crystal	space group	theory	volume [A^3/atom]
Rb3InAs2	Ibam	r2SCAN+rVV10	36.0
cubic Zn13Rb	Fm-3c	r2SCAN	16.3
triclinic V2CuLi6O6F3	P-1	r2SCAN+U	8.7
trigonal HgGeTe	P3m1	r2SCAN+rVV10	27.1
trigonal Bi2PbMg2	P-3m1	r2SCAN+rVV10	30.7
tetragonal ZrSc11O16	I4/mmm	r2SCAN	11.6
orthorhombic Fe2BiGdO6	Pmn21	HSE06	11.7
CaMg(O2)2	R-3	r2SCAN+rVV10	11.2
orthorhombic GaZnLiO3	C222	HSE06	11.1
cubic NbCa4Li3Si4	P-43m	r2SCAN	23.9
MgNi2Ge	Fm-3m	r2SCAN	12.5
Ba6SrNi2O9	I4mm	r2SCAN+U	18.2
ScZr3N	Pm-3m	r2SCAN	19.1
tetragonal Cs2N4O3	P-421m	r2SCAN+rVV10	18.7
BaZn2Ga2	I4/mmm	PBEsol	21.2
orthorhombic Cu3K2Se3	Cmcm	r2SCAN+rVV10	26.4